DFT results

1. In3AlP3Bi in Cm, no. 8: PET-OMat-S+D3(BJ) (machine-learned potential) lowest optical phonon frequency at Γ (imaginary shown as negative) 24.58 cm-1
2. CsRbWF6 in P3m1, no. 156: OFR2 volume 17 Å³ per atom
3. Mo4GeC2Sb in P-6m2, no. 187, in the Nb4GeC2Sb lattice: vdW-DF-cx density of states N(E) averaged over approximately EF ± 0.2 eV 0.681 states/eV per atom
4. RuPd2PtGe2 in P-4m2, no. 115: vdW-DF3-opt1 density of states N(E) averaged over approximately EF ± 0.4 eV 0.761 states/eV per atom
5. Na4AuIBrCl in P2/m, -0.8% uniaxial strain along [001]: r2SCAN+rVV10 calculated energy band gap 2.8 eV
6. Y2SiMoO8 in I-4, +2.4% biaxial strain in the (001) plane: r2SCAN+D3(BJ)-ATM strain energy Es 13.34 meV/atom, mean biaxial stress (tension positive) 7.399 GPa
7. SrPt2Ga3 in P6/mmm: WC (remark: doubtful: it includes the strain energy of another functional's geometry) formation energy -0.7 eV atom⁻¹
8. CrPdNi4 in F-43m, no. 216: PBEsol (remark: not the ground state) total magnetic moment per atom 0.3 μB per atom
9. Cu2GeTe3 in Imm2: PET-OMAD-S (machine-learned potential) modulus of rigidity (Hill average) 19.23 GPa, Young's modulus E in the Hill approximation 51.71 GPa, νH 0.344, polycrystalline longitudinal sound velocity 3.640 km s⁻¹, polycrystalline shear wave velocity 1.774 km s⁻¹, elastic-constant Debye temperature TD 199.3 K
10. Cs2KAu3Br6 in C2/m, no. 12: r2SCAN formation energy -1.1 eV atom⁻¹
11. InAl6N7 in R3m, no. 160: PET-OMat-S+D3(BJ) (machine-learned potential) K0 185 GPa
12. Pt2Si in Fm-3m, no. 225: vdW-DF3-opt1 formation energy -0.7 eV atom⁻¹; vs measured: Pt2Si (I4/mmm): formation enthalpy -213 kJ/mol (298 K)
13. AuCd-type MoIr, under uniaxial strain of -3% in the [001] direction, other dimensions fixed: PBEsol density of states N(E) averaged over approximately EF ± 0.2 eV 0.629 states/eV per atom, mean Fermi velocity ⟨vF⟩ 6.111 10⁵ m/s, strain energy Es 27.02 meV/atom, uniaxial stress (tension positive) -20.58 GPa
14. BaGa2PbO6 in R-3: PBEsol c33 151.3 GPa, c44 23.99 GPa, νH 0.309, polycrystalline longitudinal sound velocity 4.986 km s⁻¹, polycrystalline shear wave velocity 2.619 km s⁻¹, elastic-constant Debye temperature TD 349.9 K
15. VSnS2Te2 in P3m1, no. 156: HSE06+D3(BJ) total magnetic moment per atom 0.3 μB per atom
16. Cd2HgAsI3 in Pm, no. 6: PBEsol hole effective mass (harmonic mean over directions) 0.446 mₑ, modulus of rigidity (Hill average) 6.20 GPa, Young's modulus E in the Hill approximation 16.30 GPa, νH 0.315, polycrystalline longitudinal sound velocity 2.023 km s⁻¹, polycrystalline shear wave velocity 1.052 km s⁻¹